DFT results

Compound & Space group & Functional & Result \\
\hline
Zr3Mn2 & C2/c & r2SCAN & ⟨V$_{Bader}$⟩(Zr) 18.9 Å3; ⟨V$_{Bader}$⟩(Mn) 21.4 Å3 \\
Ti$_2$Pd$_2$InBi intermetallic & No. 122 & r2SCAN & ⟨V$_{Bader}$⟩(Ti) 12.2 Å3; ⟨V$_{Bader}$⟩(Pd) 23.5 Å3; ⟨V$_{Bader}$⟩(In) 22.4 Å3; ⟨V$_{Bader}$⟩(Bi) 27.8 Å3 \\
FrH$_2$AsO$_4$ & No. 43 & r2SCAN & ⟨V$_{Bader}$⟩(Fr) 42.3 Å3; ⟨V$_{Bader}$⟩(H) 1.4 Å3; ⟨V$_{Bader}$⟩(As) 8.4 Å3; ⟨V$_{Bader}$⟩(O) 18.9 Å3 \\
Ti$_3$Ag intermetallic & No. 129 & r2SCAN & ⟨V$_{Bader}$⟩(Ti) 16.4 Å3; ⟨V$_{Bader}$⟩(Ag) 19.6 Å3 \\
Zr$_3$Ti$_2$In$_3$ intermetallic & No. 193 & r2SCAN & ⟨V$_{Bader}$⟩(Zr) 19.5 Å3; ⟨V$_{Bader}$⟩(Ti) 13.6 Å3; ⟨V$_{Bader}$⟩(In) 28.4 Å3 \\
sodium actinium neptunium telluride Na$_3$AcNp$_2$Te$_6$ & No. 12 & r2SCAN+rVV10 & ⟨V$_{Bader}$⟩(Na) 10.3 Å3; ⟨V$_{Bader}$⟩(Ac) 27.0 Å3; ⟨V$_{Bader}$⟩(Np) 24.1 Å3; ⟨V$_{Bader}$⟩(Te) 50.2 Å3 \\
NiNb$_2$Te$_2$O$_{10}$ & No. 2 & r2SCAN+U & ⟨V$_{Bader}$⟩(Ni) 9.1 Å3; ⟨V$_{Bader}$⟩(Nb) 9.3 Å3; ⟨V$_{Bader}$⟩(Te) 16.6 Å3; ⟨V$_{Bader}$⟩(O) 13.0 Å3 \\
yttrium zirconium nickel telluride Y$_3$Zr$_3$NiTe$_2$ & No. 189 & r2SCAN & ⟨V$_{Bader}$⟩(Y) 17.6 Å3; ⟨V$_{Bader}$⟩(Zr) 22.7 Å3; ⟨V$_{Bader}$⟩(Ni) 24.9 Å3; ⟨V$_{Bader}$⟩(Te) 35.8 Å3 \\